Computed values

Dy3Os4Zn5Al7 (P63/mmc), (10-10) surface, another cut by r²SCAN -> surface energy 1.40 J/m2